Simulation summary

Crystal, Symmetry, Case, Theory, Remark, Result
WC, P-6m2, "free-standing 1.28 nm thick (0001) film, 9 atomic layers, both faces W-terminated, with 6.8 F atoms/nm² adsorbed in an ordered layer on the top face, 300 K, current along [1-100]", PBEsol on rescaled r²SCAN geometries, not checked against measurements, ballistic Landauer conductance per unit width at μ − EF = -0.2 eV 6.08 G₀/nm; ballistic Landauer conductance per unit width at μ − EF = -0.1 eV 6.16 G₀/nm; ballistic Landauer conductance per unit width at μ − EF = +0.1 eV 6.78 G₀/nm; ballistic Landauer conductance per unit width at μ − EF = +0.2 eV 6.95 G₀/nm
NiSi, No. 62, "unsupported (001) film with a thickness of 1.11 nm, made, atomic layers: 16, termination: Si on Ni (both surfaces), as-cut outer layer spacing: 0.59 Å, adsorbate: N (ordered, top surface), coverage: 5.9 atoms/nm², temperature: 300 K, current direction: [100]", PBEsol on rescaled r²SCAN geometries, not checked against measurements, ballistic Landauer conductance per unit width at μ − EF = -0.2 eV 5.68 G₀/nm; ballistic Landauer conductance per unit width at μ − EF = -0.1 eV 5.99 G₀/nm; ballistic Landauer conductance per unit width at μ − EF = +0.1 eV 6.48 G₀/nm; ballistic Landauer conductance per unit width at μ − EF = +0.2 eV 7.13 G₀/nm
PtAl, No. 198, "unsupported (100) film with a thickness of 1.22 nm, made, 10 atomic layers, Al/Pt termination on both surfaces, each cut 0.92 Å above the next Al/Pt layer, ordered H adlayer on the top surface at 4.2 atoms/nm², T = 300 K, transport along the lower-conductance in-plane <100> direction", r2SCAN, not checked against measurements, ballistic conductance normalised to width 4.25 G₀/nm; ballistic conductance per unit cross-sectional area 0.270 ×10¹⁵ S/m²; ballistic conductance per unit area relative to bulk 1.34; σ/σ_bulk in the constant relaxation time approximation with τ = τ_bulk 1.09; ballistic conductance relative to the clean film along the same crystal direction 0.851
CuAl2, I4/mcm, "free-standing 3.11 nm thick (110) film, 29 atomic layers, both faces Al-terminated and cut 1.35 Å above the next Al layer, with 4.9 O atoms/nm² adsorbed in an ordered layer on the top face, 300 K, current along [001]", PBEsol on rescaled r²SCAN geometries, not checked against measurements, ballistic Landauer conductance per unit width at μ − EF = -0.2 eV 27.3 G₀/nm; ballistic Landauer conductance per unit width at μ − EF = -0.1 eV 28.8 G₀/nm; ballistic Landauer conductance per unit width at μ − EF = +0.1 eV 26.7 G₀/nm; ballistic Landauer conductance per unit width at μ − EF = +0.2 eV 26.7 G₀/nm
IrSi, No. 62, "unsupported (101) film with a thickness of 0.83 nm, made, slab of 12 atomic planes cleaved to leave Ir 0.21 Å above the underlying Si plane on each face, conduction along [10-1] at 300 K", RPBE on rescaled r²SCAN geometries, not checked against measurements; functionals differ widely on its moments, ballistic conductance normalised to width 3.79 G₀/nm; ballistic conductance per unit cross-sectional area 0.350 ×10¹⁵ S/m²; ballistic conductance per unit area relative to bulk 1.31; σ/σ_bulk in the constant relaxation time approximation with τ = τ_bulk 1.58
NbP, No. 109, "unsupported (112) film with a thickness of 0.66 nm, made, 6 atomic layers thick, different top and bottom surfaces, ordered adsorption of O (3.4 atoms/nm²) on the Nb-terminated top only, conduction along [11-1] at 300 K", PBEsol on rescaled r²SCAN geometries, not checked against measurements, ballistic conductance normalised to width 2.16 G₀/nm; ballistic conductance per unit cross-sectional area 0.257 ×10¹⁵ S/m²; ballistic conductance per unit area relative to bulk 6.68; σ/σ_bulk in the constant relaxation time approximation with τ = τ_bulk 3.84
NbAs, No. 109, "unsupported (112) film with a thickness of 1.13 nm, made, 10 atomic layers thick, different top and bottom surfaces, ordered adsorption of N (3.2 atoms/nm²) on the Nb-terminated top only, conduction along [1-10] at 300 K", r2SCAN, "not checked against measurements; magnetic here, unlike the bulk, perhaps spuriously; functionals differ widely on its moments; very sensitive to the Fermi level", ballistic Landauer conductance per unit width at μ − EF = -0.2 eV 1.71 G₀/nm; ballistic Landauer conductance per unit width at μ − EF = -0.1 eV 2.05 G₀/nm; ballistic Landauer conductance per unit width at μ − EF = +0.1 eV 1.56 G₀/nm; ballistic Landauer conductance per unit width at μ − EF = +0.2 eV 2.13 G₀/nm
ZrSi2, No. 63, "unsupported (010) film with a thickness of 3.22 nm, made, slab of 21 atomic planes cleaved to leave Si 2.14 Å above the underlying Zr plane on each face, conduction along [100] at 300 K", RPBE on rescaled r²SCAN geometries, not checked against measurements, ballistic conductance normalised to width 14.9 G₀/nm; ballistic conductance per unit cross-sectional area 0.356 ×10¹⁵ S/m²; ballistic conductance per unit area relative to bulk 1.04; σ/σ_bulk in the constant relaxation time approximation with τ = τ_bulk 0.876
TaN, No. 187, "unsupported (0001) film with a thickness of 1.3 nm, made, 9 atomic layers, Ta-terminated on both sides, ordered Cl adlayer of 6.7 atoms/nm² on the top surface, T = 300 K, transport along [1-100]", PBEsol + non-self-consistent spin-orbit coupling on rescaled r²SCAN geometries, not checked against measurements; a slightly lower magnetic state may exist; the adsorbed atoms are so close that they probably repel and overlap, ballistic Landauer conductance per unit width at μ − EF = -0.2 eV 6.02 G₀/nm; ballistic Landauer conductance per unit width at μ − EF = -0.1 eV 5.34 G₀/nm; ballistic Landauer conductance per unit width at μ − EF = +0.1 eV 3.33 G₀/nm; ballistic Landauer conductance per unit width at μ − EF = +0.2 eV 3.02 G₀/nm
NbSi2, No. 180, "unsupported (0001) film with a thickness of 1.76 nm, made, 8 atomic layers thick, [10-10] transport direction, T = 300 K", RPBE on rescaled r²SCAN geometries, not checked against measurements, ballistic Landauer conductance per unit width at μ − EF = -0.2 eV 8.85 G₀/nm; ballistic Landauer conductance per unit width at μ − EF = -0.1 eV 8.81 G₀/nm; ballistic Landauer conductance per unit width at μ − EF = +0.1 eV 9.36 G₀/nm; ballistic Landauer conductance per unit width at μ − EF = +0.2 eV 9.27 G₀/nm
TiSi2, No. 70, "unsupported (010) film with a thickness of 1.24 nm, made, 18-atomic-layer slab, a shortest and c longest, Si termination on both sides, each cut 0.72 Å above the next Ti plane, ordered O overlayer adsorbed on the top side at a coverage of 4.9 atoms nm⁻², T = 300 K, I ∥ [100]", r2SCAN, not checked against measurements, ballistic Landauer conductance per unit width at μ − EF = -0.2 eV 8.55 G₀/nm; ballistic Landauer conductance per unit width at μ − EF = -0.1 eV 8.78 G₀/nm; ballistic Landauer conductance per unit width at μ − EF = +0.1 eV 7.86 G₀/nm; ballistic Landauer conductance per unit width at μ − EF = +0.2 eV 7.08 G₀/nm
Mo3Si, No. 223, "unsupported (100) film with a thickness of 1.16 nm, made, 9 atomic planes ending in Mo/Si at each surface, along whichever <100> direction in the film plane conducts better, 300 K", PBEsol on rescaled r²SCAN geometries, not checked against measurements, ballistic Landauer conductance per unit width at μ − EF = -0.2 eV 12.3 G₀/nm; ballistic Landauer conductance per unit width at μ − EF = -0.1 eV 11.8 G₀/nm; ballistic Landauer conductance per unit width at μ − EF = +0.1 eV 13.0 G₀/nm; ballistic Landauer conductance per unit width at μ − EF = +0.2 eV 13.4 G₀/nm